Fr₃AuCl₂ (Immm) / r2SCAN+rVV10 / average Bader volume per Fr atom 44.8 Å^3 / average Bader volume per Au atom 48.6 Å^3 / average Bader volume per Cl atom 39.7 Å^3
Mg2CuAu3 (Cmmm) / r²SCAN / average Bader volume per Mg atom 5.5 Å^3 / average Bader volume per Cu atom 11.9 Å^3 / average Bader volume per Au atom 25.1 Å^3
HfZr₃C₂S₂ (P3m1) / r²SCAN / average Bader volume per Hf atom 12.3 Å^3 / average Bader volume per Zr atom 12.7 Å^3 / average Bader volume per C atom 14.9 Å^3 / average Bader volume per S atom 21.3 Å^3
TiMnIr₂ (P4/mmm) / r²SCAN / average Bader volume per Ti atom 8.6 Å^3 / average Bader volume per Mn atom 9.9 Å^3 / average Bader volume per Ir atom 19.3 Å^3
P-phase sodium niobium oxide / r²SCAN / average Bader volume per Na atom 8.1 Å^3 / average Bader volume per Nb atom 9.0 Å^3 / average Bader volume per O atom 14.1 Å^3
RbNaCdCl4 (P21/m) / r2SCAN+rVV10 / average Bader volume per Rb atom 28.6 Å^3 / average Bader volume per Na atom 10.1 Å^3 / average Bader volume per Cd atom 18.7 Å^3 / average Bader volume per Cl atom 35.4 Å^3
barium aluminosilicate (P-3m1) / r²SCAN / average Bader volume per Ba atom 26.7 Å^3 / average Bader volume per Al atom 3.5 Å^3 / average Bader volume per Si atom 2.7 Å^3 / average Bader volume per O atom 17.9 Å^3
CaBe2Ge2-type ThCo₂P₂ / r²SCAN / average Bader volume per Th atom 19.3 Å^3 / average Bader volume per Co atom 11.5 Å^3 / average Bader volume per P atom 15.6 Å^3